## KZn4P3 in #166, selenium substitutional on phosphorus (SeP) (6-fold site), 1 in 12
LDA results
remark: doubtful: it includes the strain energy of another functional's geometry
substitution energy E_sub: -0.11 eV

## Ti2ZnN MAX phase, aluminum substitutional on zinc (AlZn), 1 in 8
PET-OMat-S (machine-learned potential) results
substitution energy E_sub: -0.53 eV

## chalcopyrite CdSnAs2 in I-42d, Ni substituting for Sn, 1 in 8
HSE06 results
remark: doubtful: it includes the strain energy of another functional's geometry
substitution energy E_sub: 2.05 eV

## In2Al2As3Sb in #156, sulfur substitutional on antimony (SSb), 1 in 4
r²SCAN results
substitution energy E_sub: -0.35 eV

## TaNbSi2P2 in P4mm, S substituting for P (next to 4 Nb, 4 P and 1 Ta), 1 in 16
TM results
remark: doubtful: it includes the strain energy of another functional's geometry
substitution energy E_sub: -0.08 eV

## 4H(b)-TaSe2, nitrogen substitutional on selenium (NSe) (site 1 of 2), 1 in 24
rVV10 results
substitution energy E_sub: 0.00 eV

## HfRhPtZn in #119, gold substitutional on platinum (AuPt), 1 in 8
PBEsol results
substitution energy E_sub: 1.12 eV

## shortite Na2Ca2C3O9, boron substitutional on carbon (BC) (site 1 of 2), 1 in 6
HSE06 results
substitution energy E_sub: -0.11 eV

## BC8 Si, substitutional magnesium (MgSi), 1 in 64
vdW-DF3-opt2 results
remark: doubtful: it includes the strain energy of another functional's geometry
substitution energy E_sub: 0.99 eV

## RhPd3Te6 in #146, bromine substitutional on tellurium (BrTe) (site 2 of 2), 1 in 18
HSE06 results
substitution energy E_sub: -0.01 eV

## LaRhPdGa2 in #119, silver substitutional on palladium (AgPd), 1 in 5
PBEsol results
substitution energy E_sub: 1.35 eV

## Hf4Ir3Cu in #25, nickel substitutional on copper (NiCu), 1 in 4
optB88-vdW results
remark: doubtful: it includes the strain energy of another functional's geometry
substitution energy E_sub: -0.62 eV

## Ta2TiSiC4 in P3m1, Bi substituting for Ta (site 1 of 2), 1 in 8
r²SCAN results
substitution energy E_sub: 4.56 eV

## Pd9CuBi2 in P4/mmm, Pb substituting for Bi, 1 in 4
r²SCAN results
substitution energy E_sub: -0.09 eV

## Zr2AgAl in #123, zinc substitutional on aluminum (ZnAl), 1 in 8
HSE06 results
remark: doubtful: it includes the strain energy of another functional's geometry
substitution energy E_sub: 0.62 eV

## CuInCr4S8 in F-43m, As substituting for S (next to 3 Cr and 1 In), 1 in 16
GAM results
remark: doubtful: it includes the strain energy of another functional's geometry
substitution energy E_sub: 1.96 eV